DFT results

When tungsten(IV) selenide (WSe₂) (P6̄m2) is calculated with r2SCAN and r2SCAN+rVV10, the ordinary refractive index is 3.738 and the n_c is 2.346. Experiment gives WSe2 (2H, P63/mmc) a refractive index of 4.35 (single crystal, in the basal plane, 298 K, long-wavelength limit, interference fringes). Experiment gives WSe2 (P63/mmc) a refractive index of 4.5 (at 589 nm, only one index listed).
When AlPO4 (P6222) is calculated with r²SCAN, the ordinary refractive index is 1.479 and the n_c is 1.486. In the lab, AlPO4 (rhombohedral) shows a refractive index of 1.5247 (single crystal, at 589 nm, in the basal plane, 298 K) and a refractive index of 1.5245 (at 1000 nm, along c).
When Al2 As1 Bi1 (I4̄2d) is calculated with r²SCAN, the ordinary refractive index is 3.320 and the n_c is 3.335.
When Ba4GeSiS8 (Pmc21) is calculated with r²SCAN, the refractive index for light polarized along the a axis is 2.237, the refractive index n_b (E ∥ b) is 2.152 and the n_c is 2.222.